Computed values

compound; space group; case; method; remark; formation energy E_f [eV]
Y₂Ni₄SnGe₃; P-4m2; Geᵢ⁰ defect, 30-atom cell, from the pure elements; HSE06; doubtful: it includes the strain energy of another functional's geometry; 2.22
Mg₄CdZn₃O₈; P3m1; Zn_Mg⁰ defect (site 4 of 4), 48-atom cell, from the pure elements; PBEsol; -; 2.34
HfTaSe₃Te; P3m1; Ta_Hf⁰ defect, 24-atom cell, from the pure elements; r2SCAN+D3(BJ); -; 2.09
ordered Ta₀.₅Nb₀.₅N; P-62m; V_Ta⁰ defect (site 2 of 2), 36-atom cell, from the pure elements; r2SCAN; -; 3.68
Ca₂Zn₃Ga₄Al; P-4m2; Znᵢ⁰ defect, 30-atom cell, from the pure elements; r2SCAN+SOC; doubtful: it includes the strain energy of another functional's geometry; 1.75
Mg₃Ag₁₂Al; P4/mmm; V_Mg⁰ defect (site 2 of 2), 32-atom cell, from the pure elements; PBEsol; -; 1.62
Ca3YHf2As6; C2/m; neutral Hf vacancy, 36-atom cell, from the pure elements; r2SCAN; -; 6.85
ZrAuGe₂; P4/mmm; Ge_Au⁰ defect, 32-atom cell, from the pure elements; PBEsol; doubtful; 0.65
MgY₄Te₅; I4/m; Yᵢ⁰ defect, 30-atom cell, from the pure elements; r2SCAN; -; 2.26
Cd₃Se₂Te; I-4m2; Teᵢ⁰ defect, 30-atom cell, from the pure elements; PBEsol; -; 1.64
Ca₂Ir₂GeSi; P4mm; V_Ir⁰ defect, 24-atom cell, from the pure elements; HSE06; doubtful: it includes the strain energy of another functional's geometry; 2.20
Sr₂Mg₄Sn₃Bi; P-4m2; Mg_Sn⁰ defect (5-fold site), 30-atom cell, from the pure elements; HSE06; doubtful: it includes the strain energy of another functional's geometry; 2.37
Ga₂AlP₃; P3m1; Ga_P⁰ defect (site 1 of 6), 36-atom cell, from the pure elements; LDA; doubtful: it includes the strain energy of another functional's geometry; 2.46
BaCaGa2Si2; P63/mmc; neutral Ca vacancy, 36-atom cell, from the pure elements; PET-OMat-S (machine-learned potential); -; 2.22
MgYNiCu; F-43m; V_Cu⁰ defect, 32-atom cell, from the pure elements; rMS-RPBEl; doubtful: it includes the strain energy of another functional's geometry; 0.25
HfGe2SiO8; C2/m; neutral Si-on-Ge antisite, 24-atom cell, from the pure elements; MACE-MPA-0 (machine-learned potential); -; -2.62
ThZrTiO₆; Cm; V_Th⁰ defect, 36-atom cell, from the pure elements; PBEsol; -; 18.47
Au₂In₂BiSb; P-4m2; V_In⁰ defect (site 1 of 2), 24-atom cell, from the pure elements; r2SCAN; -; 0.96
TaNb2ReS8; Imm2; neutral Re-on-S antisite (site 2 of 4), 24-atom cell, from the pure elements; PET-OMAD-S (machine-learned potential); doubtful: it includes the strain energy of another functional's geometry; 4.80
RaAg2SnS4; I222; neutral Sn-on-S antisite, 32-atom cell, from the pure elements; r2SCAN; -; 3.27
Zn₂SiGeP₄; I-4; Zn_Ge⁰ defect, 40-atom cell, from the pure elements; LDA; doubtful: it includes the strain energy of another functional's geometry; 1.23
Mg₂Zn₂S₃Te; P3m1; Znᵢ⁰ defect, 32-atom cell, from the pure elements; PBEsol+D3(BJ); -; 2.10
Y₂Pt₄NiAl₃; P-4m2; V_Pt⁰ defect (site 3 of 3), 30-atom cell, from the pure elements; PET-OMat-S (machine-learned potential); -; 2.62
Ti₂CuAl; P3m1; V_Ti⁰ defect (site 2 of 4), 32-atom cell, from the pure elements; HSE06; doubtful: it includes the strain energy of another functional's geometry; 1.76